Computed values

Experiment gives C (Fd-3m) a = 3.567 Å (diamond, 298 K, natural specimen, X-ray diffraction) and a density of 3.51 g/cm³ (diamond, type IIa). Calculations on carbon (C) (space group Fd-3m) with DFT (PBE) yield a lattice parameter a of 3.571 Å, a ρ_calc of 3.505 g/cm^3, an average nearest-neighbor distance of 1.546 Å, a smallest first-neighbour distance of carbon of 1.546 Å and a distance from C to its farthest first-shell neighbor of 1.546 Å.